At the r²SCAN level, bismuth scandium oxide [Pcca, orthorhombic] shows an absolute value of the nuclear quadrupole coupling constant of scandium of 14.7 MHz and a highest ν_NQR(Sc) of 3.14 MHz.